DFT results

According to r²SCAN+rVV10, BrNaORb2 in No. 123 has a principal component of the electric field gradient at the rubidium site of -14.4 ×10²¹ V/m², an EFG asymmetry parameter η at the Rb site of 0.34, a Rb quadrupolar coupling constant CQ (absolute value) of 46.3 MHz, a highest Rb NQR frequency of 23.6 MHz, a principal component of the electric field gradient at the sodium site of -5.86 ×10²¹ V/m² and an EFG asymmetry parameter η at the Na site of 0.00.
According to r²SCAN+rVV10, CeCuRaS3 in No. 63 has an enthalpy of formation of -1.93 eV per atom.
At the r²SCAN level, Au8SiZn2 in No. 8 shows a principal component of the electric field gradient at the zinc site of 5.05 ×10²¹ V/m², an EFG asymmetry parameter η at the Zn site of 0.66, a Zn quadrupolar coupling constant CQ (absolute value) of 14.9 MHz, a highest Zn NQR frequency of 4.17 MHz, a principal component of the electric field gradient at the silicon site of -2.17 ×10²¹ V/m² and an EFG asymmetry parameter η at the Si site of 0.39.
According to r²SCAN, Ni7P4Sc3 in No. 12 has an elastic stiffness constant C44 of 109 GPa, an elastic stiffness constant C55 of 89.1 GPa, an elastic stiffness constant C66 of 108 GPa, an elastic stiffness constant C15 of -7.2 GPa, an elastic stiffness constant C25 of -3.4 GPa and an elastic stiffness constant C35 of 9.3 GPa.
At the r²SCAN level, CuGaMg4 in No. 97 shows an enthalpy of formation of -0.11 eV per atom.
At the r²SCAN+rVV10 level, K4Pu3SbTe8 in R-3m shows an enthalpy of formation of -1.25 eV per atom.
According to r²SCAN, Ge2HfRh in No. 55 has a Bader partial charge averaged over Hf sites of 1.55 e, a Bader partial charge averaged over Rh sites of -0.75 e and a Bader partial charge averaged over Ge sites of -0.40 e.
At the r²SCAN+rVV10 level, Ac3NpRb3S8 in No. 166 shows an electron effective mass in the ab plane of 3.2 m_e.